Task: estimate the DFT-LDA result for La2YAlO6 in C2/m (on the lattice of La2ScAlO6).
Answer: calculated direct band gap 4.296 eV

Q: What does DFT (PBEsol) give for AgZn3SbO6 in R-3c?
A: The electron band mass is 0.25 mₑ.

Task: estimate the MACE-MPA-0 (machine-learned potential) result for Ni3Zn4 in C2/m.
Answer: modulus of rigidity (Hill average) 17.01 GPa, polycrystalline Young's modulus (Hill) 47.04 GPa, Poisson's ratio (Voigt–Reuss–Hill average) 0.383, v_L (polycrystal) 3.549 km s⁻¹, aggregate shear-wave velocity V_S 1.545 km s⁻¹ and Θ_D (elastic) 212.7 K

Q: What does DFT (PBE) give for L12 ScPt3?
A: The lowest Γ-point phonon frequency excluding acoustic modes (imaginary reported as negative) is 115.8 1/cm.

Q: What does SevenNet-0 (machine-learned potential) give for TiSe2O6 in P2_1/c (+1.5% biaxial strain in the (100) plane)?
A: The energy relative to the unstrained structure is 0.512 meV atom⁻¹ and the avg. in-plane stress (+ = tension) is 0.171 GPa.

Task: estimate the revPBE+D3(BJ) result for Mg5ZnO6 in C2/m.
Answer: calculated band-gap energy 3.53 eV

Task: estimate the GFN1-xTB (tight binding) result for GeC in P3m1.
Answer: average volume per atom 12.4 A^3/atom

Q: What does GW (G0W0@PBE) give for In2PAs in P-4m2?
A: The calculated direct band gap is 0.616 eV.

Q: What does r2SCAN meta-GGA give for ScGaO3 in Pnma?
A: The average volume per atom is 10.1 A^3/atom.

Task: estimate the DFT-LDA result for InSc2GaN4 in I-4m2.
Answer: calculated direct band gap 1.607 eV

Task: estimate the DFT (PBEsol) result for In2GaAlAs4 in Pm.
Answer: theoretical density 5.130 g/cm^3, average nearest-neighbour interatomic distance 2.498 angstrom, length of lattice vector a 6.819 angstrom, unit-cell edge length b 4.139 angstrom, lattice parameter c 7.181 angstrom and lattice parameter β (conventional cell) 90.02 °

Task: estimate the DFT (PBEsol) result for MgSiAs2 in P3m1.
Answer: DOS within ~0.2 eV of E_F 0.258 states/eV per atom and average band velocity magnitude at E_F 2.961 10⁵ m/s